Crystal  System  Theory  Remark  Thermochemical threshold Eth(0 K) [eV]
dissociative attachment process e + CHFI → F⁻ + CHI in the gas phase  -  CCSD(T)//ωB97X-D3(BJ)  not checked against measurements; a ground state's spin is unsure; spin-contaminated  1.41
gas-phase dissociative electron attachment e⁻ + IrCp2 → IrCp⁻ + Cp  -  r²SCAN-D4//ωB97X-D3(BJ)  not checked against measurements  3.22
the gas-phase dissociative ionization e⁻ + Ta(O)Me2 → TaMe2⁺ + O + 2 e⁻  -  ωB97M-V//ωB97X-D3(BJ)  not checked against measurements  14.78
gas-phase dissociative ionization e⁻ + GeCl4(NMe3) → GeCl3(NMe3)⁺ + Cl + 2 e⁻  -  r²SCAN-D4//ωB97X-D3(BJ)  not checked against measurements  9.18
gas-phase electron-impact dissociative ionization HONO + e⁻ → H⁺ + NO2 + 2e⁻  parent molecule: nitrous acid  r²SCAN-D4//ωB97X-D3(BJ)  -  16.56
gas-phase dissociative electron attachment e⁻ + MoO2(OEt) → MoO(OEt)⁻ + O  -  B2GP-PLYP-D3(BJ)//ωB97X-D3(BJ)  not checked against measurements  5.65
dissociative attachment process e + PdOBr → O⁻ + PdBr in the gas phase  -  PBE0-D3(BJ)//ωB97X-D3(BJ)  not checked against measurements  1.13
fragmentation of an isolated InF2(NH2) molecule into InF2⁻ and NH2 upon electron attachment  -  r²SCAN-D4//ωB97X-D3(BJ)  not checked against measurements  -0.39
Cl-loss channel forming TaClBr⁻ in DEA to gaseous TaCl2Br  -  B2GP-PLYP-D3(BJ)//ωB97X-D3(BJ)  not checked against measurements; a ground state's spin is unsure  3.17
gas-phase ion-pair formation e⁻ + Ga(OMe)3 → Ga(OMe)2⁻ + OCH3⁺ (rearranged) + e⁻  -  ωB97M-V//ωB97X-D3(BJ)  not checked against measurements  8.56
gas-phase ion-pair formation e⁻ + TaO(OMe)2 → TaO(OMe)⁺ + OCH3⁻ + e⁻  -  B2GP-PLYP-D3(BJ)//ωB97X-D3(BJ)  not checked against measurements  10.73
the gas-phase dissociative electron attachment e⁻ + Si(OEt)4 → Si(OEt)3 + OEt⁻  -  r²SCAN-D4//ωB97X-D3(BJ)  not checked against measurements  3.45